compound & symmetry & system & method & lowest optical-branch frequency at the BZ center (negative for an imaginary mode) [cm⁻¹] \\
\hline
alpha-Zr & P63/mmc & +2% biaxial strain in the (10-10) plane & EAM (force field) & 84.06 \\